First-principles data

When HfZr3Se8 in P-4m2, no. 115 is calculated with MACE-MPA-0+D3(BJ) (machine-learned potential), the formation energy is -1.1 eV per atom.
When LaLu5IrS2 in Amm2 is calculated with HSE, the calculated band gap is 0.0 eV.
We ran GGA-PBEsol on Sr4Li4AsPBi2 in P-6m2, no. 187 and found that its hole mass (harmonic mean over directions) is 0.202 m_e.
We ran HSE06+D3 on C5FeO5 in C2/c, no. 15 (at 1.5 gigapascals) and found that its calculated band gap is 4.8 eV.
When MnFe2Pt2Pd in P4/mmm, no. 123 is calculated with AM05, the net magnetic moment is 1.8 μB per atom.
We ran PET-OMat-S (machine-learned potential) on PtCo3Ni in R3m, no. 160 (remark: without LO-TO splitting) and found that its highest zone-center phonon frequency is 267 cm⁻¹.
We ran MACE-MPA-0 (machine-learned potential) on Pb2ErSbO6 in Fm-3m, no. 225 (remark: without LO-TO splitting) and found that its highest zone-center phonon frequency is 761 cm⁻¹.
When WCo2Ni2Al5 in R3m, no. 160 is calculated with LDA (remark: doubtful: it includes the strain energy of another functional's geometry), the formation energy is -0.4 eV per atom.